r²SCAN+D3(BJ) gives Pt2V2SSe7 (Pm, No. 6) a cell length a of 5.909 Å, a lattice constant b of 3.575 Å and a unit-cell parameter c of 11.91 Å.

r²SCAN predicts that Y substituting for Zr (4-fold site) in Zr3TiO8 (Fmm2) (1 in 6) has a cell length a of 7.089 Å, a lattice constant b of 7.336 Å, a unit-cell parameter c of 10.47 Å, a ⟨d_NN⟩ (dopant site, 4-fold coordination) of 2.249 Å and a per-atom volume change ΔV/V_0 of 2.230 %.

r²SCAN predicts that substitutional In on the Al site (site 1 of 3) in Al3GaSb4 (I-42m, No. 121) (1-in-12 replacement) has a cell length a of 6.194 Å, a unit-cell parameter c of 24.72 Å, a ⟨d_NN⟩ (dopant site, 4-fold coordination) of 2.795 Å and a per-atom volume change ΔV/V_0 of 1.099 %.

r²SCAN gives substitutional Sc on the Nb site in Nb3Te4 (P6_3/m, No. 176) (5.56% Sc doping) a cell length a of 10.86 Å, a unit-cell parameter c of 3.699 Å, a ⟨d_NN⟩ (dopant site, 8-fold coordination) of 3.018 Å and a per-atom volume change ΔV/V_0 of 1.325 %.

r²SCAN gives Ni substituting for Sn in Cu3Sn (P63/mmc) (1 in 6) a cell length a of 5.402 Å, a unit-cell parameter c of 4.291 Å, a ⟨d_NN⟩ (dopant site, 12-fold coordination) of 2.589 Å and a per-atom volume change ΔV/V_0 of -3.446 %.

r²SCAN predicts that substitutional Ca on the Mg site in Ta3MgB8 (P6/mmm, No. 191) (1-in-4 replacement) has a cell length a of 3.082 Å, a unit-cell parameter c of 13.70 Å, a ⟨d_NN⟩ (dopant site, 12-fold coordination) of 2.594 Å and a per-atom volume change ΔV/V_0 of 1.594 %.

r²SCAN predicts that substitutional Zr on the vanadium site in A15 PtV3 (Pm-3n, No. 223) (1-in-24 replacement) has a cell length a of 4.815 Å, a ⟨d_NN⟩ (dopant site, 14-fold coordination) of 2.861 Å and a per-atom volume change ΔV/V_0 of 1.987 %.

GGA-PBEsol gives Pt substituting for Co (next to 3 Co and 5 Ni) in Y2Co5Ni5 (Pmmm) (1 in 10) a cell length a of 3.956 Å, a lattice constant b of 4.823 Å, a unit-cell parameter c of 8.387 Å, a ⟨d_NN⟩ (dopant site, 8-fold coordination) of 2.512 Å and a per-atom volume change ΔV/V_0 of 1.810 %.

r²SCAN gives substitutional Cd on the Co site in GaCoCr2O6 (R3, No. 146) (1-in-4 replacement) (remark: doubtful: the cells may be in different spin or electronic states, so their differences needn't come from the stated change) a cell length a of 5.014 Å, a unit-cell parameter c of 13.49 Å and a per-atom volume change ΔV/V_0 of 0.679 %.

r²SCAN predicts that IrCo2Pt (P4/nmm) has a cell length a of 3.762 Å and a unit-cell parameter c of 7.385 Å.

r²SCAN predicts that AuRh2Y5 (Fmmm, No. 69) has a cell length a of 10.70 Å, a lattice constant b of 10.70 Å and a unit-cell parameter c of 13.60 Å.

r²SCAN predicts that Ru substituting for Ti in B11 TiAu (P4/nmm) (1 in 16) has a cell length a of 3.327 Å, a unit-cell parameter c of 6.059 Å, a ⟨d_NN⟩ (dopant site, 14-fold coordination) of 2.982 Å and a per-atom volume change ΔV/V_0 of -0.361 %.

HSE06+D3 gives PoHgSe2 (C2/m, No. 12) a cell length a of 8.027 Å, a lattice constant b of 4.065 Å, a unit-cell parameter c of 7.494 Å, a mass per unit volume of 8.104 g cm⁻³, a mean NN distance of 2.601 Å and a conventional unit cell angle β of 108.0 °.

GGA-PBEsol predicts that substitutional Pt on the Ni site in Sn4AgNi2 (R-3m, No. 166) (1-in-8 replacement) has a cell length a of 4.239 Å, a unit-cell parameter c of 26.67 Å, a ⟨d_NN⟩ (dopant site, 8-fold coordination) of 2.730 Å and a per-atom volume change ΔV/V_0 of 1.572 %.

r²SCAN predicts that cobalt arsenic sulfide (CoAsS) (Pmn2_1, No. 31) has a cell length a of 3.464 Å, a lattice constant b of 4.583 Å, a unit-cell parameter c of 5.544 Å, a mass per unit volume of 6.261 g cm⁻³, a mean NN distance of 2.268 Å and an average nearest-neighbor distance around As (CN = 4) of 2.322 Å. In the lab, CoAsS (cobaltite, Pca21) shows a density of 6.3 g/cm³ (given as specific gravity).

r²SCAN gives La2CrIr3P4 (P-4m2) (remark: not the ground state) a cell length a of 4.214 Å and a unit-cell parameter c of 9.707 Å.

r²SCAN gives Ir substituting for Zn in stannite Cu2ZnGeS4 (I-42m) (1 in 4) a cell length a of 5.337 Å, a unit-cell parameter c of 10.41 Å, a ⟨d_NN⟩ (dopant site, 4-fold coordination) of 2.268 Å and a per-atom volume change ΔV/V_0 of 0.021 %.

r²SCAN+D3(BJ) predicts that Al substituting for Ni in Ni2PTe2 (P63/mmc) (1 in 12) has a cell length a of 3.631 Å, a unit-cell parameter c of 17.14 Å, a ⟨d_NN⟩ (dopant site, 7-fold coordination) of 2.588 Å and a per-atom volume change ΔV/V_0 of 1.343 %.

GGA-PBEsol predicts that CoMn2Mo (Fm-3m, No. 225) (remark: doubtful) has a cell length a of 5.773 Å.

r²SCAN predicts that substitutional Ga on the Ge site in AlPd7Ge2 (I4/mmm, No. 139) (1-in-6 replacement) has a cell length a of 4.005 Å, a unit-cell parameter c of 19.44 Å, a ⟨d_NN⟩ (dopant site, 8-fold coordination) of 2.517 Å and a per-atom volume change ΔV/V_0 of -0.029 %.

GGA-PBEsol predicts that Pt2B (P6_3/mmc, No. 194) has a cell length a of 2.898 Å, a unit-cell parameter c of 10.35 Å, a mass per unit volume of 17.69 g cm⁻³, a mean NN distance of 2.177 Å and a minimum distance between any two atoms of 2.177 Å.

r²SCAN gives substitutional vanadium on the W site in W2BaO6 (C2/m, No. 12) (1-in-8 replacement) a cell length a of 5.226 Å, a lattice constant b of 8.825 Å, a unit-cell parameter c of 5.886 Å, a ⟨d_NN⟩ (dopant site, 6-fold coordination) of 2.010 Å and a per-atom volume change ΔV/V_0 of -0.446 %.

r²SCAN predicts that IrV (C2/m, No. 12) has a cell length a of 3.881 Å, a lattice constant b of 3.879 Å, a unit-cell parameter c of 3.639 Å, a mass per unit volume of 14.74 g cm⁻³, a mean NN distance of 2.660 Å and an average nearest-neighbor distance around Ir (CN = 12) of 2.688 Å.

r²SCAN predicts that AlRuZr (Cmcm, No. 63) has a cell length a of 4.103 Å, a lattice constant b of 9.331 Å and a unit-cell parameter c of 5.372 Å.

r²SCAN predicts that Ti4P5 (I4/m, No. 87) has a cell length a of 7.792 Å, a unit-cell parameter c of 4.961 Å, a mass per unit volume of 3.819 g cm⁻³, a mean NN distance of 2.460 Å and an average nearest-neighbor distance around Ti (CN = 6) of 2.481 Å.

r²SCAN gives Ti substituting for Zr in Zr2C (P-3m1) (12.5% Ti) a cell length a of 3.299 Å, a unit-cell parameter c of 5.405 Å, a ⟨d_NN⟩ (dopant site, 3-fold coordination) of 2.165 Å and a per-atom volume change ΔV/V_0 of -2.817 %.

r²SCAN gives FeTi5N6 (C2/m, No. 12) (remark: not the ground state) a cell length a of 5.184 Å, a lattice constant b of 8.973 Å and a unit-cell parameter c of 5.185 Å.

r²SCAN gives Pb substituting for Ta in TiTaW6 (P4/mmm) (1 in 4) a cell length a of 4.511 Å, a unit-cell parameter c of 6.371 Å, a ⟨d_NN⟩ (dopant site, 8-fold coordination) of 2.821 Å and a per-atom volume change ΔV/V_0 of 1.083 %.

r²SCAN predicts that Zn3CdS2Te2 (P-4m2, No. 115) has a cell length a of 4.149 Å and a unit-cell parameter c of 11.70 Å.

GGA-PBEsol predicts that Rb2AgCuBr4Cl2 (I4/mmm) has a cell length a of 7.337 Å and a unit-cell parameter c of 10.15 Å.

r²SCAN predicts that AlInPt2Mg4 (P-6m2, No. 187) has a cell length a of 4.513 Å, a unit-cell parameter c of 8.476 Å, a mass per unit volume of 6.987 g cm⁻³, a mean NN distance of 2.698 Å and a minimum distance between any two atoms of 2.606 Å.

r²SCAN predicts that substitutional Zn on the Hf site in cubic hafnium(IV) nitride (16.7% Zn doping) has a cell length a of 6.693 Å, a ⟨d_NN⟩ (dopant site, 8-fold coordination) of 2.379 Å and a per-atom volume change ΔV/V_0 of -0.698 %.